compound & symmetry & case & functional & remark & result \\
\hline
Ge + Pt system (two neutral atoms in free space) & - & lowest electronic state found & scalar-relativistic r2SCAN & - & highest occupied one-electron energy level at an internuclear separation of 0.8 Å -4.82 eV; highest occupied one-electron energy level at an internuclear separation of 0.9 Å -5.05 eV; highest occupied one-electron energy level at an internuclear separation of 1 Å -4.88 eV; highest occupied one-electron energy level at an internuclear separation of 1.1 Å -4.18 eV; highest occupied one-electron energy level at an internuclear separation of 1.2 Å -4.19 eV; highest occupied one-electron energy level at an internuclear separation of 1.3 Å -4.69 eV \\
GaN with dual cation substitution by Mg (16.7%) and Si (16.7%) in the layered-hexagonal (h-BN-type) phase, layers held planar & - & stress-free, one quasi-random Ga32Mg8Si8N48 cell & PBEsol & the same calculation in HSE06 missed its lab check & calculated bandgap (counting any defect levels) 1.49 eV \\
otherwise H-terminated 4H-SiC(0001) with bilayer steps & - & reaction H2O(g) → OH* + H* (dissociative adsorption; OH goes to the Si atom and H to the C atom) at an atom of a step's edge and a top atom bonded to it (bare C and bare Si), 2.62 nm² cell & rev-vdW-DF2//r2SCAN+rVV10 & not checked against measurements & binding energy before reaction (negative if bound) -1.12 eV; reaction energy ΔE, separated reactants → product -3.75 eV \\
gaseous Al(C2H5)2(acac) & - & 10 Pa in 100 Pa of N2, acac: acetylacetonate & unimolecular rate theory on ωB97M(2)//PBE0-D3(BJ) & the same calculation in ωB97M-V missed its lab check on main-group rates & log10 of the summed rate of all one-step unimolecular decomposition pathways in s⁻¹ at 100 °C -19.3; log10 of the summed rate of all one-step unimolecular decomposition pathways in s⁻¹ at 200 °C -12.4; log10 of the summed rate of all one-step unimolecular decomposition pathways in s⁻¹ at 300 °C -7.8; log10 of the summed rate of all one-step unimolecular decomposition pathways in s⁻¹ at 400 °C -4.1; temperature giving a total first-order rate constant of 0.01 s⁻¹ for one-step unimolecular decomposition 465 °C \\
gaseous Ru(MeCp)H & - & name: hydrido(methylcyclopentadienyl)ruthenium & ωB97M-V//ωB97X-D3(BJ) & a ground state's spin is unsure & energy change on structural relaxation of the anion after vertical electron attachment -0.18 eV \\
amorphous In-Ga oxide (In:Ga = 1:1) & - & O vacancy (charge +1; the missing O was bonded to 2 In and 1 Ga; nearest metals Ga at 1.7 Å, In at 1.9 Å, In at 2.7 Å, Ga at 3.1 Å and Ga at 3.3 Å) & LAK on r2SCAN geometries & not checked against measurements; a learned potential made the glass; this form is never the stable one in HSE06 & standard deviation of the full EPR spectrum due to In, Ga and H hyperfine splittings 162.4 mT; standard deviation of the full EPR spectrum due to In, Ga and H hyperfine splittings excluding the largest-contributing nucleus 49.1 mT; fractional spin participation ratio in a supercell of approximately 180 atoms 0.044 \\
Cl-covered Si(001)-2×1, strained by +1.5% in its plane & - & reaction H(g) + Cl* → HCl(g) (abstraction by a radical) at a surface Si atom, 2.44 nm² cell & RPBE//r2SCAN+rVV10 & r2SCAN+rVV10 missed its lab check on barriers & activation energy from the adsorbed state 0.21 eV; ETS − E(separated reactants) 0.25 eV; Ea,rev (from adsorbed products) 0.91 eV; energetic span δE, max(Ej − Ei) with state j after state i, desorption included 0.25 eV \\
AlPd₂Y & #194 & r2SCAN structure & r2SCAN with spin–orbit coupling + Boltzmann transport with a constant relaxation time & the same calculation in r2SCAN missed its lab check on Hall coefficients for a constant mean free path; the mean Hall coefficient's sign depends on the scattering that is assumed & ordinary RH at 295 K (H ∥ a, low-field limit, negative if electron-like) 0.262 ×10⁻¹⁰ m³/C; ordinary Hall coefficient R0 in the low-field limit (T = 295 K, H ∥ c, negative for electrons) 0.461 ×10⁻¹⁰ m³/C; ordinary RH at 295 K (low-field limit, directional average, negative if electron-like) 0.328 ×10⁻¹⁰ m³/C \\
gaseous Ru(MeCp)(NH2) & - & name: amido(methylcyclopentadienyl)ruthenium & ωB97M-V without VV10//ωB97X-D3(BJ) & not checked against measurements & mean static electronic polarizability volume α′ 16.2 Å³ \\
bare Pt(111) surface & - & one impact of a neutral 4 eV Xe atom, incident at 45° from the normal, on a line that passes 1.63 Å from Pt at the top and 1.95 Å from Pt at the top, slab at 0 K, depths below the host's highest atom, negative above it & r2SCAN molecular dynamics & one trajectory, not a mean & kinetic energy of the substrate at t = 1.3 fs 0.00 eV; kinetic energy of the substrate at t = 27.2 fs 0.00 eV; kinetic energy of the substrate at t = 53.7 fs 0.00 eV; kinetic energy of the substrate at t = 80.1 fs 0.00 eV; kinetic energy of the substrate at t = 107 fs 0.01 eV; kinetic energy of the substrate at t = 135.9 fs 0.07 eV \\
GaN & - & interstitial Ni atom, charge +1, spin 1/2, about Cs symmetry, nucleus: Ga with 4 N at 1.90 to 2.04 Å and 1 Ni at 2.38 Å, 2.38 Å from the atom with the most spin & PBEsol on HSE06 geometries & the isotropic part lacks core polarization & A_iso(⁶⁹Ga) -17.3 MHz; anisotropic part (A∥ − a_iso)/2 of the ⁶⁹Ga hyperfine interaction 4.87 MHz \\
gas-phase ion-pair formation e⁻ + ZrCpBr → ZrCp⁺ + Br⁻ + e⁻ & - & - & B2GP-PLYP-D3(BJ)//ωB97X-D3(BJ) & not checked against measurements & thermodynamic threshold energy at 0 K 7.24 eV \\
gas-phase reaction Pb(OEt)4 → Pb(OEt)3 + OEt & - & - & a collision-limit estimate on ωB97M-V//PBE0-D3(BJ) & not checked against measurements & upper-limit estimate of log10(k∞ / s⁻¹) at T = 200 °C 0.0; upper-limit estimate of log10(k∞ / s⁻¹) at T = 300 °C 3.6; upper-limit estimate of log10(k∞ / s⁻¹) at T = 400 °C 6.2 \\
a-Al₂O₃ (7.2 OH/nm²) & - & reaction O-H* + MoCl5 → O-MoCl4* + HCl at a full inhibitor layer of pyrrole (bound by pyrrole + OH* → C4H4N* + H2O; 2.7 per nm²), 1.11 nm² cell & HSE06-D3(BJ)//r2SCAN+rVV10 & not checked against measurements; one patch of a glass that a learned potential made; the separated products may be too high; the slab has a lower form & reaction energy from the separated reactants to the separated products -0.71 eV \\
the gas-phase reaction Sc(hfac)3 → Sc(hfac)2 + hfac & - & hfac: hexafluoroacetylacetonato & a collision-limit estimate on ωB97M-V//PBE0-D3(BJ) & not checked against measurements; the functionals disagree widely & upper-limit estimate of log10(k∞ / s⁻¹) at T = 200 °C -31.2; upper-limit estimate of log10(k∞ / s⁻¹) at T = 300 °C -22.0; upper-limit estimate of log10(k∞ / s⁻¹) at T = 400 °C -15.5 \\
H₂PO₄⁻ attack on a Si(OSiH₃)F₂-OSiH₃ cluster representing SiO₂ with Si–O bond rupture in aqueous medium & - & 3 further explicit waters, etchant at 1 mol/L, associative path & LC-ωPBE-D3(BJ)/SMD//B3LYP-D4 & this method missed its lab check & free energy of the pre-reaction complex with respect to the isolated reactants at 25 °C 24.7 kJ/mol; Gibbs free energy at 25 °C of adduct intermediate Int1 referenced to the infinitely separated reactants 1.7 kJ/mol; ΔG_TS2 relative to the free reactants (Si-O bond forming, T = 25 °C) 30.8 kJ/mol; Gibbs energy ΔG of the 2nd intermediate (addition complex) relative to the infinitely separated reactants at 25 °C 15.0 kJ/mol; ΔG(separated reactants → adduct IM3) at 25 °C 32.1 kJ/mol; Gibbs free energy of the fourth intermediate (adduct) relative to the separated reactants at 25 °C 29.4 kJ/mol \\
ZnO & P63mc & N on O's site at the inversion domain boundary of the type IDB* on (10-10), charge -1 & HSE06 on r2SCAN geometries & not checked against measurements & segregation energy at the site closest to the fault plane (negative = bound) 0.132 eV; ΔE_seg (most favorable site near the fault, negative = segregation favored) -0.049 eV \\
CH₂CHC(O)CHCHCHC adsorbed on the Rh(111) surface & - & - & rev-vdW-DF2 & - & d(C_ads–Rh_surf), shortest 1.95 angstrom; d(O_ads–Rh_surf), shortest 2.15 angstrom; longest intra-adsorbate C-C bond length 1.48 angstrom; adsorbate C–O bond length 1.34 angstrom \\
amorphous In-Ga-Zn oxide (In:Ga:Zn = 4:2:3) & - & O atom (bonded to 3 In at 2.07 to 2.14 Å), defect-free, quenched sample 3 & HSE06 on r2SCAN geometries & such values missed their lab check; a learned potential made the glass & nuclear quadrupole coupling constant C_Q of ¹⁷O 3.65 MHz \\
a-In–Ga–Zn–O with cation ratio In:Ga:Zn = 1:4:1 & - & O atom (bonded to 1 In and 2 Ga; 3.04 Å from the defect) at an O vacancy (charge +2; the missing O was bonded to 1 In and 2 Ga; nearest metals Ga at 2.6 Å, In at 2.7 Å, Ga at 3.1 Å, Ga at 3.3 Å and Zn at 3.4 Å) & r²SCAN & not checked against measurements; a learned potential made the glass; includes a lasting rearrangement of the glass; without the cell's charged background, about 0.2 eV higher per unit of positive charge; with the core hole its sign may differ & initial-state chemical shift of the O 1s binding energy from its mean in the defect-free film -0.01 eV; initial-state chemical shift of the O 1s XPS binding energy from the same atom's defect-free value -0.26 eV \\
c-BN & - & interstitial H atom, in its lowest form at each charge & HSE06 & not checked against measurements & ΔEf (q = 0) at a hydrostatic volume change ΔV/V0 = +1.5% -191 meV; strain-induced change in formation energy of the defect in charge state 0, most favourable orientation, (001) biaxial strain of +2% -404 meV; change in defect formation energy at -1% strain under uniaxial stress along [110] for charge state 0, most favorable orientation 17 meV; change in defect formation energy at +1% strain under uniaxial stress along [110] for charge state 0, most favorable orientation -187 meV \\
*MoO(NH) → *MoO + *NH on β-Mo₂N(001) (Mo/N-terminated) & - & - & harmonic transition-state theory on optB88-vdW//rev-vdW-DF2 & the same calculation in rev-vdW-DF2 missed its lab check on barriers & 200 °C forward rate constant, log10(k/s⁻¹) -4.8; 300 °C forward rate constant, log10(k/s⁻¹) -1.7; 400 °C forward rate constant, log10(k/s⁻¹) 0.5; log10 of the reverse rate coefficient in s⁻¹ per surface site at 300 °C, for unit coverages of the reacting species 6.0 \\
Dy-doped layered hexagonal AlN (8.33% of cation sites, layers held flat) & - & stress-free, one quasi-random Al44Dy4N48 cell & LDA & not checked against measurements & energy relative to the wurtzite phase 180.7 meV per formula unit \\
W_Ga+H near the a-SiO₂/a-InGaZnO₄ interface (model 2) & - & 2.5 Å into the amorphous InGaZnO4 from interface 1 & TASK & one site in one model; shallow levels aren't counted; the passivant doesn't stay bonded at the defect; includes a wider rearrangement of the stack; its depth differs with its charge & most stable defect charge state with the Fermi energy at the amorphous InGaZnO₄ valence-band edge 4 e; most stable charge state when EF lies at the CBM of a-InGaZnO₄ 0.00 e \\